Calculated properties

Hf₂Co₂Ir₂ZnAl (P-4m2, tetragonal) by DFT-r2SCAN -> principal EFG component Vzz at the Co site 0.46 ×10²¹ V/m², η of the EFG at Co 0.94, magnitude of the Co quadrupole coupling constant 4.65 MHz, maximum cobalt nuclear quadrupole resonance (NQR) frequency 0.902 MHz, principal EFG component Vzz at the Zn site -0.20 ×10²¹ V/m², η of the EFG at Zn 0.93
Ba2Pt6SiSb (C2/m) by DFT-r2SCAN -> principal EFG component Vzz at the Sb site 5.97 ×10²¹ V/m², η of the EFG at Sb 0.31, magnitude of the Sb quadrupole coupling constant 78.3 MHz, maximum antimony nuclear quadrupole resonance (NQR) frequency 23.1 MHz
Ba₂As₃O₆Br (P2₁/m, monoclinic) by DFT-r2SCAN -> principal EFG component Vzz at the Br site -4.06 ×10²¹ V/m², η of the EFG at Br 0.72, magnitude of the Br quadrupole coupling constant 30.3 MHz, maximum bromine nuclear quadrupole resonance (NQR) frequency 16.4 MHz
CsCaIrCl₆ (P312, trigonal) by r2SCAN+rVV10 -> principal EFG component Vzz at the Cs site -7.83 ×10²¹ V/m², η of the EFG at Cs 0.00, magnitude of the Cs quadrupole coupling constant 0.649 MHz, maximum cesium nuclear quadrupole resonance (NQR) frequency 0.139 MHz, principal EFG component Vzz at the Ca site 1.41 ×10²¹ V/m², η of the EFG at Ca 0.00
C₁₈H₁₂CoN₂S₂ (P2₁/c, monoclinic) by r2SCAN+rVV10 -> principal EFG component Vzz at the N site -6.58 ×10²¹ V/m², η of the EFG at N 0.10, magnitude of the N quadrupole coupling constant 3.25 MHz, maximum nitrogen nuclear quadrupole resonance (NQR) frequency 2.52 MHz, principal EFG component Vzz at the Co site -15.8 ×10²¹ V/m², η of the EFG at Co 0.61
KInF₃ (C2/m, monoclinic) by DFT-r2SCAN -> principal EFG component Vzz at the K site 2.33 ×10²¹ V/m², η of the EFG at K 0.14, magnitude of the K quadrupole coupling constant 3.39 MHz, maximum potassium nuclear quadrupole resonance (NQR) frequency 1.70 MHz, principal EFG component Vzz at the In site -19.0 ×10²¹ V/m², η of the EFG at In 0.13
La₅Pb₃P (P6₃/mcm, hexagonal) by DFT-r2SCAN -> principal EFG component Vzz at the Pb site 24.1 ×10²¹ V/m², η of the EFG at Pb 0.07, principal EFG component Vzz at the P site -0.91 ×10²¹ V/m², η of the EFG at P 0.00
LiSrAlF6 (P-31c) by DFT-r2SCAN -> principal EFG component Vzz at the Li site 0.009 ×10²¹ V/m², η of the EFG at Li 0.00, magnitude of the Li quadrupole coupling constant 0.0083 MHz, maximum lithium nuclear quadrupole resonance (NQR) frequency 0.0042 MHz, principal EFG component Vzz at the Sr site -4.40 ×10²¹ V/m², η of the EFG at Sr 0.00
BaPtAgIn (R3m, rhombohedral) by DFT-r2SCAN -> principal EFG component Vzz at the Ba site -11.4 ×10²¹ V/m², η of the EFG at Ba 0.00, magnitude of the Ba quadrupole coupling constant 65.0 MHz, maximum barium nuclear quadrupole resonance (NQR) frequency 32.5 MHz, principal EFG component Vzz at the Ag site 13.8 ×10²¹ V/m², η of the EFG at Ag 0.00
Th2RuSe (R-3m) by r2SCAN+rVV10 -> principal EFG component Vzz at the Th site -11.9 ×10²¹ V/m², η of the EFG at Th 0.00, magnitude of the Th quadrupole coupling constant 892 MHz, maximum thorium nuclear quadrupole resonance (NQR) frequency 268 MHz, principal EFG component Vzz at the Ru site -7.32 ×10²¹ V/m², η of the EFG at Ru 0.00
ZnAs (Pbca) by DFT-r2SCAN -> principal EFG component Vzz at the Zn site -4.98 ×10²¹ V/m², η of the EFG at Zn 0.92, magnitude of the Zn quadrupole coupling constant 14.7 MHz, maximum zinc nuclear quadrupole resonance (NQR) frequency 3.93 MHz, principal EFG component Vzz at the As site 16.2 ×10²¹ V/m², η of the EFG at As 0.34
Y₆Sb₂AsTe₃ (C2/m, monoclinic) by r2SCAN+rVV10 -> principal EFG component Vzz at the Sb site 1.62 ×10²¹ V/m², η of the EFG at Sb 0.80, magnitude of the Sb quadrupole coupling constant 21.3 MHz, maximum antimony nuclear quadrupole resonance (NQR) frequency 5.82 MHz, principal EFG component Vzz at the As site -1.98 ×10²¹ V/m², η of the EFG at As 0.19
LaScPd₂Si₂ (P-3m1, trigonal) by DFT-r2SCAN -> principal EFG component Vzz at the La site -4.64 ×10²¹ V/m², η of the EFG at La 0.00, magnitude of the La quadrupole coupling constant 23.1 MHz, maximum lanthanum nuclear quadrupole resonance (NQR) frequency 4.96 MHz, principal EFG component Vzz at the Sc site 2.08 ×10²¹ V/m², η of the EFG at Sc 0.00
RbPtTeO₆ (P312, trigonal) by DFT-r2SCAN -> principal EFG component Vzz at the O site -13.4 ×10²¹ V/m², η of the EFG at O 0.71, magnitude of the O quadrupole coupling constant 8.31 MHz, maximum oxygen nuclear quadrupole resonance (NQR) frequency 2.31 MHz
Zn₂SnSb₃ (Cc, monoclinic) by r2SCAN+rVV10 -> principal EFG component Vzz at the Sn site -3.02 ×10²¹ V/m², η of the EFG at Sn 0.95
AgPaSe₃ (C2/m, monoclinic) by r2SCAN+rVV10 -> principal EFG component Vzz at the Ag site 4.75 ×10²¹ V/m², η of the EFG at Ag 0.41, principal EFG component Vzz at the Pa site 20.5 ×10²¹ V/m², η of the EFG at Pa 0.48
MgWO₄ (P2/c, monoclinic) by DFT-r2SCAN -> principal EFG component Vzz at the Mg site 0.43 ×10²¹ V/m², η of the EFG at Mg 0.22, magnitude of the Mg quadrupole coupling constant 2.07 MHz, maximum magnesium nuclear quadrupole resonance (NQR) frequency 0.616 MHz, principal EFG component Vzz at the W site 22.8 ×10²¹ V/m², η of the EFG at W 0.41
HfBr₄ (P2/c, monoclinic) by r2SCAN+rVV10 -> principal EFG component Vzz at the Hf site -8.01 ×10²¹ V/m², η of the EFG at Hf 0.43, magnitude of the Hf quadrupole coupling constant 653 MHz, maximum hafnium nuclear quadrupole resonance (NQR) frequency 137 MHz
YZrSn (P4/nmm, tetragonal) by DFT-r2SCAN -> principal EFG component Vzz at the Sn site -0.53 ×10²¹ V/m², η of the EFG at Sn 0.00
C₁₁H₁₁NO₅Zn (P-1, triclinic) by r2SCAN+rVV10 -> principal EFG component Vzz at the N site -6.86 ×10²¹ V/m², η of the EFG at N 0.09, magnitude of the N quadrupole coupling constant 3.39 MHz, maximum nitrogen nuclear quadrupole resonance (NQR) frequency 2.62 MHz, principal EFG component Vzz at the Zn site 5.69 ×10²¹ V/m², η of the EFG at Zn 0.14
CaSnN₂ (Pna2₁, orthorhombic) by DFT-r2SCAN -> principal EFG component Vzz at the Ca site -2.51 ×10²¹ V/m², η of the EFG at Ca 0.57, magnitude of the Ca quadrupole coupling constant 2.47 MHz, maximum calcium nuclear quadrupole resonance (NQR) frequency 0.512 MHz, principal EFG component Vzz at the Sn site -2.13 ×10²¹ V/m², η of the EFG at Sn 0.80
Y₂IrGa₆ (C2/m, monoclinic) by DFT-r2SCAN -> principal EFG component Vzz at the Y site -4.00 ×10²¹ V/m², η of the EFG at Y 0.44
SrIr₂Ge₂ (I4/mmm, tetragonal) by DFT-r2SCAN -> principal EFG component Vzz at the Sr site -5.81 ×10²¹ V/m², η of the EFG at Sr 0.00, magnitude of the Sr quadrupole coupling constant 42.9 MHz, maximum strontium nuclear quadrupole resonance (NQR) frequency 7.14 MHz, principal EFG component Vzz at the Ge site 5.46 ×10²¹ V/m², η of the EFG at Ge 0.00
Mg₉Ni₄In₁₁ (Cmmm, orthorhombic) by DFT-r2SCAN -> principal EFG component Vzz at the Ni site -0.55 ×10²¹ V/m², η of the EFG at Ni 0.76, magnitude of the Ni quadrupole coupling constant 2.15 MHz, maximum nickel nuclear quadrupole resonance (NQR) frequency 1.17 MHz
Mg₂Rh₅PtB₂ (P4/mbm, tetragonal) by DFT-r2SCAN -> principal EFG component Vzz at the Mg site -0.38 ×10²¹ V/m², η of the EFG at Mg 0.90, magnitude of the Mg quadrupole coupling constant 1.81 MHz, maximum magnesium nuclear quadrupole resonance (NQR) frequency 0.486 MHz, principal EFG component Vzz at the B site 0.53 ×10²¹ V/m², η of the EFG at B 0.57
NbSnSb (Fmmm, orthorhombic) by DFT-r2SCAN -> principal EFG component Vzz at the Sb site -17.9 ×10²¹ V/m², η of the EFG at Sb 0.55, magnitude of the Sb quadrupole coupling constant 236 MHz, maximum antimony nuclear quadrupole resonance (NQR) frequency 67.1 MHz
Y₂RuCu (P4/mmm, tetragonal) by DFT-r2SCAN -> principal EFG component Vzz at the Y site 0.29 ×10²¹ V/m², η of the EFG at Y 0.00, principal EFG component Vzz at the Ru site 4.42 ×10²¹ V/m², η of the EFG at Ru 0.00, magnitude of the Ru quadrupole coupling constant 49.1 MHz, maximum ruthenium nuclear quadrupole resonance (NQR) frequency 14.7 MHz
Y2NiAl4Ge2 (I4/mmm) by DFT-r2SCAN -> principal EFG component Vzz at the Y site 2.16 ×10²¹ V/m², η of the EFG at Y 0.00, principal EFG component Vzz at the Ni site 2.09 ×10²¹ V/m², η of the EFG at Ni 0.00, magnitude of the Ni quadrupole coupling constant 8.18 MHz, maximum nickel nuclear quadrupole resonance (NQR) frequency 4.09 MHz
C₁₀H₁₆I₂N₄S₂Zn (P-1, triclinic) by r2SCAN+rVV10 -> principal EFG component Vzz at the Zn site 3.49 ×10²¹ V/m², η of the EFG at Zn 0.20, magnitude of the Zn quadrupole coupling constant 10.3 MHz, maximum zinc nuclear quadrupole resonance (NQR) frequency 3.07 MHz
AlH₂P₃O₁₀ (P2₁/c, monoclinic) by DFT-r2SCAN -> principal EFG component Vzz at the Al site -0.67 ×10²¹ V/m², η of the EFG at Al 0.61, magnitude of the Al quadrupole coupling constant 2.38 MHz, maximum aluminum nuclear quadrupole resonance (NQR) frequency 0.672 MHz
Sr₂ScSbO₆ (I4/m, tetragonal) by DFT-r2SCAN -> principal EFG component Vzz at the Sr site -4.59 ×10²¹ V/m², η of the EFG at Sr 0.00, magnitude of the Sr quadrupole coupling constant 33.8 MHz, maximum strontium nuclear quadrupole resonance (NQR) frequency 5.64 MHz, principal EFG component Vzz at the Sc site 0.21 ×10²¹ V/m², η of the EFG at Sc 0.00
CaCu₆Zn₆ (Immm, orthorhombic) by DFT-r2SCAN -> principal EFG component Vzz at the Ca site 1.22 ×10²¹ V/m², η of the EFG at Ca 0.05, magnitude of the Ca quadrupole coupling constant 1.20 MHz, maximum calcium nuclear quadrupole resonance (NQR) frequency 0.258 MHz